crystal	symmetry	case	experimental value	functional	remark	result
Hf2Ti2GeSi7	C2	Vac(Si) (q = 0) (next to 1 Ge, 3 Hf, 4 Si and 2 Ti), 24-atom cell	-	DFT-HSE06	-	DOS within ~0.4 eV of E_F 0.348 states/eV per atom
Y4CSeS2	P2/m	B(S) (site 2 of 2), 1 in 8	-	DFT-PBEsol	-	DOS within ~0.4 eV of E_F 0.284 states/eV per atom
Au-Cu-Mo compound Au8Cu7Mo	Fmmm	close pair	-	DFT-HSE06	-	DOS within ~0.4 eV of E_F 0.299 states/eV per atom
W-Mo compound W5Mo7	P2/m	-	-	optB88-vdW	-	DOS within ~0.4 eV of E_F 0.601 states/eV per atom
Ba6O5F	C2/m	-	-	HISS	-	DOS within ~0.4 eV of E_F 0.166 states/eV per atom
strontium copper oxide (Sr3Cu2O5)	Immm	-	-	HISS	-	DOS within ~0.4 eV of E_F 0.145 states/eV per atom
nickel zinc nitride (Ni6Zn2N)	P4/mmm	-	-	DFT (LDA)	-	DOS within ~0.4 eV of E_F 0.773 states/eV per atom
tantalum tungsten germanide (TaWGe)	P31m	Mo(Ta), 1 in 9	-	DFT-HSE06	-	DOS within ~0.4 eV of E_F 0.254 states/eV per atom
Nb-Ni-Al compound NbNiAl2	I-4m2	Cd(Al) (site 2 of 2), 25% Cd	-	DFT-r2SCAN	-	DOS within ~0.4 eV of E_F 0.703 states/eV per atom
Sr-Pd-Zn compound Sr4PdZn3	Pmm2	Au(Zn) (site 3 of 3), 1 in 12	-	DFT-PBEsol	-	DOS within ~0.4 eV of E_F 0.664 states/eV per atom
TiSnSe4	P-1	In substituting for Sn, 1 in 4	-	HSE06+D3(BJ)	-	DOS within ~0.4 eV of E_F 0.274 states/eV per atom
Zr-Ir-Co compound Zr2IrCo	Cmcm	-	-	DFT-r2SCAN	-	DOS within ~0.4 eV of E_F 0.527 states/eV per atom; isotropic shear modulus μ (Hill approximation) 58.88 GPa; E_VRH 158.8 GPa; Poisson's ratio from the Hill-averaged bulk and shear moduli 0.348; isotropic aggregate V_P 4.944 km/s; transverse acoustic velocity v_T in polycrystalline form 2.386 km/s
calcium copper oxide (CaCuO2)	P4/mmm	-	-	MS-B86bl	-	DOS within ~0.4 eV of E_F 0.168 states/eV per atom
AlB2-type MgB2	-	Ge(Mg), 1 in 8	-	r2SCAN-L	-	DOS within ~0.4 eV of E_F 0.214 states/eV per atom
Zr-Au-Zn compound ZrAuZn4	P6/mmm	Ti(Zr), 1 in 6	-	BEEF-vdW	-	DOS within ~0.4 eV of E_F 0.430 states/eV per atom
Ca-Ir-Ni compound CaIrNi	C2/m	Vac(Ir) (q = 0), 36-atom cell	-	r2SCAN+SOC	-	DOS within ~0.4 eV of E_F 0.706 states/eV per atom
Cu3Au-type MnNi3	-	-	ordered moment = 3.15 μB (for Mn, atomically ordered alloy, approximate value)	AM05	-	DOS within ~0.4 eV of E_F 1.212 states/eV per atom; spin polarization ratio near the Fermi energy 26.10 %; largest on-site spin moment 2.961 μB
InB4Sb5	Cm	neutral Sb vacancy (next to 2 B), 30-atom cell	-	DFT-PBEsol	-	DOS within ~0.4 eV of E_F 0.141 states/eV per atom
ZnGeAs2	Ama2	-	-	BLYP	-	DOS within ~0.4 eV of E_F 0.117 states/eV per atom
LaNi3Zn2	P6/mmm	-	-	MS-B86bl	-	DOS within ~0.4 eV of E_F 0.513 states/eV per atom
Ca-Ag-In-Ga compound Ca4Ag2InGa	R-3m	-	-	DFT-r2SCAN	-	DOS within ~0.4 eV of E_F 0.594 states/eV per atom
Ta-Rh-Al compound Ta2RhAl3	P63/mmc	Sc(Ta), 1 in 12	-	DFT-r2SCAN	-	DOS within ~0.4 eV of E_F 0.576 states/eV per atom
Mg-Nb-Bi compound Mg14NbBi	P-6m2	-	-	DFT-HSE06	-	DOS within ~0.4 eV of E_F 0.416 states/eV per atom
Ag9Ga2Sn	P4/mmm	Cd substituting for Ag (site 2 of 4), 1 in 18	-	TM	doubtful: the cell isn't fully relaxed	DOS within ~0.4 eV of E_F 0.295 states/eV per atom
SnTeS	P42mc	-	-	rVV10	-	DOS within ~0.4 eV of E_F 0.375 states/eV per atom; isotropic shear modulus μ (Hill approximation) 7.21 GPa; E_VRH 19.94 GPa; ΔE_mix vs. P42/nmc SnS2 and P42/nmc SnTe2 57.49 meV atom⁻¹; Poisson's ratio from the Hill-averaged bulk and shear moduli 0.383
lanthanum manganese iridium silicide (La2MnIr3Si4)	P-4m2	Vac(Ir) (q = 0) (4-fold site), 30-atom cell	-	DFT-HSE06	-	DOS within ~0.4 eV of E_F 0.430 states/eV per atom; spin polarization ratio near the Fermi energy 1.00 %; total spin moment per cell 11.63 μB; largest on-site spin moment 4.117 μB
W-Mn-Pd compound WMnPd14	P4/mmm	Mn(Pd) (q = 0) (site 1 of 5), 32-atom cell	-	r2SCAN+rVV10	-	DOS within ~0.4 eV of E_F 0.890 states/eV per atom; spin polarization ratio near the Fermi energy -2.40 %; total spin moment per cell 13.68 μB; largest on-site spin moment 4.306 μB
CuZn2GaSe4	R3m	-	-	DFT-HSE06	-	DOS within ~0.4 eV of E_F 0.151 states/eV per atom
Au-Al compound Au4Al	I4/m	Al(Au) (q = 0), 25-atom cell	-	DFT-PBEsol	-	DOS within ~0.4 eV of E_F 0.268 states/eV per atom
Ti3ZnN	Cmcm	-	-	DFT (LDA)	-	DOS within ~0.4 eV of E_F 0.740 states/eV per atom
B8 AlAs	-	Ta(Al), 1 in 18	-	optB88-vdW	-	DOS within ~0.4 eV of E_F 0.241 states/eV per atom
A15 Mo3Sn	Pm-3n	-	-	WC	-	DOS within ~0.4 eV of E_F 0.596 states/eV per atom